Computed values

crystal  symmetry  system  functional  result
NiGa4SiS4  I-4  -  r2SCAN  formation energy -0.50 eV per atom
KMgAs  P4/nmm  -  DD-r2SCANH with spin-orbit coupling  excess of the least direct gap over the band gap by DD-r2SCANH 0.03 eV
LiMgFeF6  P42nm  element: Li  PBE+U  mean binding energy of the Li 6.20 eV per atom; mean voltage for removing all the Li 6.20 V; swelling with the Li, against the emptied crystal -2.1 %
tetragonal CaCu₂MgN₂  P-4m2, #115  -  r2SCAN  volume 13.6 Å³ per atom
trigonal CdPbPo₂  P3m1, #156  -  HSE06 with spin-orbit coupling  calculated band gap 0.09 eV
orthorhombic CsPbBr₃  Pmmn, #59  -  HSEsol  net magnetic moment 0.00 μB per atom
tetragonal LuBi₂O₄F  I-4m2, #119  -  HSE06  net magnetic moment 0.00 μB per atom
cubic HeK₂SiF₆  Fm-3m, #225  -  r2SCAN+rVV10  calculated band gap 8.95 eV
rhombohedral GdBiTe₃  R3m, #160  -  r2SCAN+rVV10  formation energy -0.93 eV per atom
orthorhombic Ce₃Co₈P₆  Cmmm, #65  -  r2SCAN  density 7.49 g/cm³; energy above competing phases 49 meV/atom; cohesive energy 4.98 eV/atom; states at Fermi level 0.61 per eV per atom
Sr2GaTaO6  I4/m  -  r2SCAN+rVV10  density 7.11 g/cm³; cohesive energy 6.32 eV/atom
cubic Sr₂CrOsO₆  Fm-3m, #225  transition: Curie  r2SCAN linear response, mean field  mean-field Curie temperature by linear response 850 K